Calculated properties

Within r2SCAN meta-GGA, a vanadium-for-Cd substitution (site 3 of 3) in MgCd7Te8 (space group I-42m) (1 in 14) is found to have a cell spin magnetic moment of 3 Bohr magnetons and a largest local magnetic moment (spin contribution) of 2.676 Bohr magnetons. A neutral Al vacancy (V_Al) (15-fold site) in Fe5Al3B2 (space group P4/mbm) (40-atom cell) was studied in HSE06 hybrid DFT (remark: doubtful), where its cell spin magnetic moment equals 43.46 Bohr magnetons. A Ta-for-Ba substitution (Ta_Ba) in Ba2LaRuO6 (space group R-3) (1 in 6) was studied in B3LYP, where its cell spin magnetic moment equals 6 Bohr magnetons and its largest local magnetic moment (spin contribution) equals 1.596 Bohr magnetons. A Nb-for-Zn substitution (Nb_Zn) in zincblende ZnSe (space group F-43m) (1 in 16) was studied in DFT-LDA, where its cell spin magnetic moment equals 2.926 Bohr magnetons and its largest local magnetic moment (spin contribution) equals 2.167 Bohr magnetons. A neutral Ba vacancy in Ba2AgO6I (space group R-3) (40-atom cell) was studied in DFT (PBEsol) (remark: doubtful: the moment doesn't fit the electron count, so bands are partly filled on this k-mesh), where its cell spin magnetic moment equals 0.736 Bohr magnetons and its largest local magnetic moment (spin contribution) equals 0.080 Bohr magnetons. An In-for-Os substitution (In_Os) in Cs2K2OsO4 (space group C2/m) (1 in 4) was studied in r2SCAN+D3(BJ)-ATM, where its cell spin magnetic moment equals 5 Bohr magnetons and its largest local magnetic moment (spin contribution) equals 0.837 Bohr magnetons. Within CAM-B3LYP, a neutral Ga vacancy (V_Ga) (site 5 of 8) in Ga8Te3Se3S2 (space group Cm) (32-atom cell) (remark: doubtful) is found to have a cell spin magnetic moment of 0.500 Bohr magnetons and a largest local magnetic moment (spin contribution) of 0.204 Bohr magnetons. Within r2SCAN+rVV10, a Cl-for-O substitution (Cl_O) (site 1 of 5) in CoC14N2H18O5 (space group Pm) (1 in 5) is found to have a cell spin magnetic moment of 2 Bohr magnetons and a largest local magnetic moment (spin contribution) of 2.479 Bohr magnetons.